Computed values

## baddeleyite-type HfO2, defect pair of carbon replacing oxygen and yttrium replacing hafnium (CO–YHf), defect charge +2, O site with CN = 3, C1 point symmetry
PBEsol at r2SCAN's lattice results
d_min(C–O) at the defect: 1.368 Å

## SiO2 (P3121), (01-11) surface, α-quartz structure, 16.7 Å slab, relaxed in the 1×1 cell, cut between atomic planes 0.94 Å apart, with O outermost on both sides, for the outermost O atom
r²SCAN results
remark: the slab may have begun to change phase, so it may depend on the thickness; the clean faces are a reconstruction, which may need heat to form; may depend on the slab's thickness; the indices depend on the axes' setting, which may be turned 180° about c from the usual one
outward displacement from the ideal bulk position: -0.14 Å
in-plane displacement from the bulk position: 2.57 Å
q_Bader: -1.60 e
d_min(O-Si): 1.672 Å